Simulation summary

TASK gives a Si vacancy with added 2 H near the interface of SiO2 on the polar faces of 4H-SiC (interface 1 (SiO2 on the silicon face, (0001), of 4H-SiC), 0.7 Å into the 4H-SiC) (remark: one site in one model; one charge is only metastable; the passivant doesn't stay bonded at the defect; the defect moves or rebonds away from this site; includes a wider rearrangement of the stack; its depth differs with its charge; the same calculation in HSE06 missed its lab check) a +4/+3 trap level above the valence band edge of 4H-SiC of -0.06 eV.